compound, case, functional, remark, highest harmonic vibrational frequency of H [cm^-1], q_Bader(H) [e]
"H at an interstitial site in low-density amorphous InGaZnO4, ρ = 5.24 g cm⁻³", "-1 charge state, H–Ga and H–Zn bond lengths 1.63 and 1.75 Å, shortest H···O distance 2.68 Å", r2SCAN meta-GGA, a learned potential made the glass; this method's wavenumbers just missed their lab check, 1664, -0.42